Simulation summary

We ran rev-vdW-DF2//r2SCAN+rVV10 on the etch step (*Ge)2GeI2 + I(g) → (*Ge)GeI3 + *Ge• (I• breaking the Ge-Ge back bond; once the site has reacted with 1 HI) on Ge(111) with a full layer of H, one on each top Ge atom (surface unit cell of 1.25 nm²) (remark: not checked against measurements; its electronic state is in doubt; without the halogen atom's spin-orbit coupling) and found that its reaction energy (from the separated reactants to the product) is -0.99 eV.
When an additional molybdenum atom in the amorphous La2O3 matrix (charge state q = +1, arithmetic mean over cells) is calculated with r2SCAN (remark: a learned potential made the glass; a saddle is unconfirmed), the Bader charge of Mo (at the transition state of migration) is 0.91 e, the net spin moment (at the transition state of migration) is 3 μB, the distance from Mo to its nearest atom (at the transition state of migration) is 2.00 Å and the strain energy of the glass (at the transition state of migration) is 1.42 eV.
When the gas-phase oxygen transfer PtCl2(CO)2 + N2O → PtOCl2(CO)2 + N2 is calculated with CCSD(T)//ωB97X-D3(BJ) (remark: the same calculation in ωB97M-V missed its lab check on transition metals' reaction enthalpies; a species has a lower, rearranged form; strong spin-orbit coupling is left out), the reaction enthalpy at 298 K is 153.1 kJ/mol.
We ran PBEsol + Kubo-Greenwood on carbon atoms inserted at random interstitial positions in Al1 Co1 (Pm-3m) (c = 11.8/100 per lattice site, FM starting guess, static ions, averaged over current directions) (remark: not checked against measurements; a cell changed shape, which a film might not allow; not fully relaxed) and found that its residual resistivity of one spin channel alone (spin parallel to the starting moments) is 270 μΩ cm and its residual resistivity of one spin channel alone (spin antiparallel to the starting moments) is 440 μΩ cm.